Calculated properties

Au1 Pt8 [I4/mmm, no. 139], neutral interstitial N atom, 27-atom cell, Pt-rich growth conditions; r2SCAN; defect formation energy 2.71 eV
NaBTiO4 [I-4], (100) surface, 12.3 Å film; r2SCAN; calculated smallest direct gap 1.389 eV
(1 1 0)-oriented Ge1 Hg1 Sb2 surface [I-42d, no. 122], 9.0 Å thick; r2SCAN+SOC; electron affinity 4.54 eV
1T-chromium disulfide; rev-vdW-DF2; volume 15.9 Å³/atom
Ag1 C2 Ga1 V4 [P-6m2, no. 187]; r2SCAN; density of states within about 0.4 eV of the Fermi level 0.572 states/eV per atom
Cu9SbAs2S12 [I-42m]; HSE06; density of states within about 0.4 eV of the Fermi level 0.005 states/eV per atom
Ba1 Ga4 Pd3 [P4/mmm, no. 123]; PBEsol; energy of formation -0.56 eV/atom
C4 Nb1 Ta1 Ti2 [I4/mmm, no. 139], neutral C vacancy (next to 1 Nb, 1 Ta and 4 Ti), periodic cell with 32 atoms; PBEsol; density of states within about 0.4 eV of the Fermi level 0.308 states/eV per atom
(1 1 0)-oriented Nb2 Rh3 Zn1 surface [P4/mmm, no. 123], 8.1 Å thick; r2SCAN; surface energy 2.30 J/m2
(0 1 0)-oriented C6 Nb1 Sc3 Ta2 surface [C2/m, no. 12], 14.3 Å thick; PBEsol; surface energy 3.38 J/m2
(1 1 0)-oriented Br6 Cr1 Cs2 K1 surface [Fm-3m, no. 225], 7.9 Å thick; PBEsol; electron affinity 3.82 eV
K8 Na3 Tl13 [R-3m, no. 166], neutral K self-interstitial, periodic cell with 24 atoms; r2SCAN (remark: doubtful: the average over energy may be far from the value at the Fermi level itself, and can even change the other way); density of states within about 0.4 eV of the Fermi level 0.292 states/eV per atom
beta-W-type Nb$_3$In, Ir dopant on an In site, substituted fraction x = 1/8; LDA (remark: doubtful: it includes the strain energy of another functional's geometry); substitution energy -1.57 eV
K3NaAu2Bi2 [Pm]; PBEsol; bulk modulus 19 GPa
Pt2 Pu1 [Fd-3m, no. 227], neutral Pu vacancy, periodic cell with 24 atoms; PBEsol; density of states within about 0.4 eV of the Fermi level 2.268 states/eV per atom; spin polarisation near the Fermi level 75.21 %; net spin moment of the cell 35.62 μB; largest spin moment on one atom 4.922 μB
lead monoxide [P6$_3$mc, no. 186], isolated sheet, 4-layer slab; rVV10 (remark: doubtful); ionization energy 4.16 eV
Mg3 Pt12 W1 [P4/mmm, no. 123], neutral Pt vacancy (site 2 of 5), periodic cell with 32 atoms; HSE06; density of states within about 0.4 eV of the Fermi level 0.497 states/eV per atom
SrPt2B [P3212], N substituting for B, 1 in 9; PBEsol; density of states within about 0.4 eV of the Fermi level 0.324 states/eV per atom
Ga3 Mg2 Pd2 [C2/m, no. 12]; PBEsol (remark: without LO-TO splitting); top optical phonon 270 cm-1
Ca2HfPt4Ga3 [P-4m2], neutral Hf interstitial, 30-atom cell; r2SCAN; largest shift of a host atom 1.668 Å
Al1 In5 P1 Sb5 [P1, no. 1], neutral Sb vacancy (site 2 of 5), 36-atom cell, μ$_i$ = μ$_i$(pure element); SCAN+rVV10 (remark: doubtful: it includes the strain energy of another functional's geometry); defect formation energy 2.69 eV
DyAgAu4 [I-4m2]; HSE06; net moment 0.74 μB/atom
Pt7 Rh2 [P-31m, no. 162], Co dopant on a Pt site (next to 6 Pt and 6 Rh), substituted fraction x = 1/21; r2SCAN (remark: doubtful); density of states within about 0.4 eV of the Fermi level 1.221 states/eV per atom; net spin moment of the cell 14.12 μB
Ga1 In1 N3 Sc1 [Cc, no. 9], Y dopant on a Sc site, substituted fraction x = 1/6; r2SCAN+D3(BJ); substitution energy 0.51 eV